First-principles data

| crystal | space group | system | method | remark | E_form [eV] |
|---|---|---|---|---|---|
| Pt4CaSi2 | No. 136 | neutral antisite Pt on the Si sublattice, supercell size: 28 atoms, reference: pure elements | PBEsol | - | 2.05 |
| TiAl4GeO10 | No. 38 | neutral antisite Ti on the Al sublattice (site 2 of 2), supercell size: 48 atoms, reference: pure elements | SevenNet-l3i5+D3(BJ) (machine-learned potential) | - | 0.33 |
| CoLa2Ge2 | No. 12 | neutral La vacancy (8-fold site), supercell size: 30 atoms, reference: pure elements | HSE06 | doubtful: it includes the strain energy of another functional's geometry | 3.59 |
| MgSc3N | P1 | neutral Sc vacancy (site 3 of 6), 30-atom cell, from the pure elements | WC | doubtful: it includes the strain energy of another functional's geometry | 1.63 |